## SiH₃OC(CH₃)(CHC(CH₃)(O))/PtSi(011) (Si-terminated, cell axes b < a < c)
rev-vdW-DF2 results
remark: a lower, chelated state may have been missed
ZPE change on adsorption: 0 eV
net Bader charge of the adsorbate: -1.31 e
adsorbate-induced work function change, one adsorbate per 1.58 nm²: -0.31 eV
highest harmonic wavenumber of the adsorbate: 3081 cm-1

## SiHI3 adsorbed on Si-terminated MnP-type RhSi(011) (axes b < a < c)
rev-vdW-DF2 results
remark: some starts fell apart, so it may be short-lived
ZPE change on adsorption: 0 eV
net Bader charge of the adsorbate: 0.10 e
adsorbate-induced work function change, one adsorbate per 1.58 nm²: -0.49 eV
highest harmonic wavenumber of the adsorbate: 2147 cm-1

## Al(N(CH₃)₂)2F on the Al termination of RuAl(100)
rev-vdW-DF2 results
ZPE change on adsorption: 0.05 eV
net Bader charge of the adsorbate: -0.54 e
adsorbate-induced work function change, one adsorbate per 1.07 nm²: -0.61 eV
highest harmonic wavenumber of the adsorbate: 3026 cm-1

## CH₃OH on Co(0001)
rev-vdW-DF2 results
ZPE change on adsorption: 0.04 eV
net Bader charge of the adsorbate: 0.00 e
adsorbate-induced work function change, one adsorbate per 0.85 nm²: -0.91 eV
highest harmonic wavenumber of the adsorbate: 3564 cm-1

## WF5 adsorbed on Si-terminated tetragonal WSi2(112)
rev-vdW-DF2 results
remark: some starts fell apart, so it may be short-lived
ZPE change on adsorption: 0.03 eV
net Bader charge of the adsorbate: -0.94 e
adsorbate-induced work function change, one adsorbate per 1.24 nm²: 0.85 eV
highest harmonic wavenumber of the adsorbate: 635 cm-1

## C₂H₄ on (010)-oriented ScSi with a mixed Sc/Si terminating layer (crystal axes chosen so that c < a < b)
rev-vdW-DF2 results
ZPE change on adsorption: -0.04 eV
net Bader charge of the adsorbate: -0.94 e
adsorbate-induced work function change, one adsorbate per 1.16 nm²: 0.44 eV
highest harmonic wavenumber of the adsorbate: 3047 cm-1

## SiI4 adsorbed on Ru/Si-terminated CsCl-type RuSi(110)
rev-vdW-DF2 results
remark: a pose with a barely broken bond is lower; some starts fell apart, so it may be short-lived
ZPE change on adsorption: 0.01 eV
net Bader charge of the adsorbate: -0.01 e
adsorbate-induced work function change, one adsorbate per 0.97 nm²: -0.59 eV
highest harmonic wavenumber of the adsorbate: 371 cm-1

## Ni(acac)2 adsorbed on Si-terminated NiSi2(111), acac: acetylacetonate
rev-vdW-DF2 results
ZPE change on adsorption: -0.06 eV
net Bader charge of the adsorbate: -0.82 e
adsorbate-induced work function change, one adsorbate per 1.54 nm²: -1.18 eV
highest harmonic wavenumber of the adsorbate: 3103 cm-1

## BH₂N(CH₃)₂ on Mo(111)
rev-vdW-DF2 results
ZPE change on adsorption: -0.05 eV
net Bader charge of the adsorbate: -0.75 e
adsorbate-induced work function change, one adsorbate per 1.2 nm²: -0.46 eV
highest harmonic wavenumber of the adsorbate: 2982 cm-1

## AlI3 adsorbed on Al/Sc-terminated Al3Sc(111)
rev-vdW-DF2 results
ZPE change on adsorption: 0 eV
net Bader charge of the adsorbate: -0.93 e
adsorbate-induced work function change, one adsorbate per 1.16 nm²: 0.19 eV
highest harmonic wavenumber of the adsorbate: 284 cm-1

## adsorbed NO on Si-terminated tetragonal MoSi₂(112)
rev-vdW-DF2 results
remark: the surface itself rearranges
ZPE change on adsorption: 0.06 eV
net Bader charge of the adsorbate: -2.24 e
adsorbate-induced work function change, one adsorbate per 1.24 nm²: 0.21 eV
highest harmonic wavenumber of the adsorbate: 743 cm-1

## C₂H₆ on Rh(111)
rev-vdW-DF2 results
ZPE change on adsorption: -0.02 eV
net Bader charge of the adsorbate: 0.00 e
adsorbate-induced work function change, one adsorbate per 1.01 nm²: -0.35 eV
highest harmonic wavenumber of the adsorbate: 3015 cm-1

## SiO/Al₃Ti(110) (Al-terminated)
rev-vdW-DF2 results
remark: some starts fell apart, so it may be short-lived
ZPE change on adsorption: 0.03 eV
net Bader charge of the adsorbate: -2.05 e
adsorbate-induced work function change, one adsorbate per 1.4 nm²: 0.09 eV
highest harmonic wavenumber of the adsorbate: 449 cm-1

## HN(CH₃)₂/Mo₅Si₃(110) (Si-terminated)
rev-vdW-DF2 results
ZPE change on adsorption: 0.07 eV
net Bader charge of the adsorbate: 0.04 e
adsorbate-induced work function change, one adsorbate per 1.01 nm²: -0.86 eV
highest harmonic wavenumber of the adsorbate: 3196 cm-1

## SiF₂/C54-TiSi₂(111) (Si-terminated)
rev-vdW-DF2 results
ZPE change on adsorption: 0.05 eV
net Bader charge of the adsorbate: -0.23 e
adsorbate-induced work function change, one adsorbate per 1.36 nm²: 0.25 eV
highest harmonic wavenumber of the adsorbate: 821 cm-1

## I2 on Al-terminated γ-TiAl(110)
rev-vdW-DF2 results
ZPE change on adsorption: 0.01 eV
net Bader charge of the adsorbate: -0.84 e
adsorbate-induced work function change, one adsorbate per 1.37 nm²: 1.29 eV
highest harmonic wavenumber of the adsorbate: 121 cm-1